Simulation summary

methylated amorphous SiO2 with 2.8 Si-CH3/nm² and 1.4 OH/nm² (model of SiOCH), MoOCl4 adsorbed, 1.45 nm² cell, gas at 10 Pa / transition-state theory on optB88-vdW//r2SCAN+rVV10 (remark: not checked against measurements; one patch of a glass that a learned potential made; the slab may have a lower form) / log10 of the equilibrium fractional coverage of the molecular (non-dissociated) precursor state at 250 °C, ignoring its reactions: -6.0
clean Cu(111) surface, HfCl4 adsorbed on a full inhibitor layer of acetic acid (bound by AcOH → C2H3O2* + ½ H2; 6.7 per nm²), less one molecule per cell,, 1.48 nm² cell, gas at 10 Pa / transition-state theory on optB88-vdW//r2SCAN+rVV10 (remark: not checked against measurements; the inhibitors move aside, over an unknown barrier; with estimated vibrations) / log10 of the equilibrium fractional coverage of the molecular (non-dissociated) precursor state at 250 °C, ignoring its reactions: 0.0
amorphous HfO2 with 6.7×10¹⁴ OH/cm², dichlorobis(cyclopentadienyl)hafnium adsorbed on a full inhibitor layer of (dimethylamino)trimethylsilane (bound by SiMe3(NMe2) + H* → SiC3H9* + C2H7N; 2.5 per nm²), 1.19 nm² cell, gas at 10 Pa / transition-state theory on optB88-vdW//r2SCAN+rVV10 (remark: not checked against measurements; one patch of a glass that a learned potential made; with estimated vibrations) / log10 of the equilibrium fractional coverage of the molecular (non-dissociated) precursor state at 250 °C, ignoring its reactions: -4.7
amorphous Al2O3 with 7.2 OH per nm², HCOOH adsorbed, 1.11 nm² cell, gas at 10 Pa / transition-state theory on r2SCAN+rVV10 (remark: not checked against measurements; includes a surface proton's move; one patch of a glass that a learned potential made; the slab has a lower form) / log10 of the equilibrium fractional coverage of the molecular (non-dissociated) precursor state at 250 °C, ignoring its reactions: -1.0
bare W(110), HfCl4 adsorbed on a full inhibitor layer of trimethoxy(phenyl)silane (bound by SiPh(OMe)3 → SiC9H13O3* + ½ H2; 1.3 per nm²), 1.48 nm² cell, gas at 10 Pa / transition-state theory on optB88-vdW//r2SCAN+rVV10 (remark: not checked against measurements; the inhibitors move aside, over an unknown barrier; with estimated vibrations) / log10 of the equilibrium fractional coverage of the molecular (non-dissociated) precursor state at 250 °C, ignoring its reactions: -1.0
clean Mo(110) surface, acetone adsorbed, 1.12 nm² cell, gas at 10 Pa / transition-state theory on rev-vdW-DF2//r2SCAN+rVV10 (remark: this method missed its lab check on desorption; the adsorbed molecule has a nearly broken bond) / log10 of the equilibrium fractional coverage of the molecular (non-dissociated) precursor state at 250 °C, ignoring its reactions: 0.0
amorphous Si3N4 surface with 4.3 NH2 nm⁻² and 4.3 NH nm⁻², tetrakis(ethylmethylamido)hafnium adsorbed on a full inhibitor layer of acetylacetone (enol) (bound by Hacac + NH2* → C5H7O2* + NH3; 3.4 per nm²), less one molecule per cell,, 1.16 nm² cell, gas at 10 Pa / transition-state theory on rev-vdW-DF2//r2SCAN+rVV10 (remark: not checked against measurements; crowded by its periodic images; one patch of a glass that a learned potential made; the slab has a lower form; with estimated vibrations) / log10 of the equilibrium fractional coverage of the molecular (non-dissociated) precursor state at 250 °C, ignoring its reactions: -8.7
clean TiN(100), (1-ethyl-1,4-cyclohexadiene)(ethylbenzene)ruthenium adsorbed on a full inhibitor layer of aniline (bound by aniline → C6H6N* + ½ H2; 4.5 per nm²), 1.78 nm² cell, gas at 10 Pa / transition-state theory on optB88-vdW//r2SCAN+rVV10 (remark: not checked against measurements; its electronic state is in doubt; with estimated vibrations) / log10 of the equilibrium fractional coverage of the molecular (non-dissociated) precursor state at 250 °C, ignoring its reactions: -8.7
clean Ru(0001) surface, bis(2,4-dimethylpentadienyl)ruthenium adsorbed on a full inhibitor layer of bis(dimethylamino)dimethylsilane (bound by SiMe2(NMe2)2 → SiC6H17N2* + ½ H2; 1.9 per nm²), 1.57 nm² cell, gas at 10 Pa / transition-state theory on rev-vdW-DF2//r2SCAN+rVV10 (remark: not checked against measurements; with estimated vibrations) / log10 of the equilibrium fractional coverage of the molecular (non-dissociated) precursor state at 250 °C, ignoring its reactions: -9.6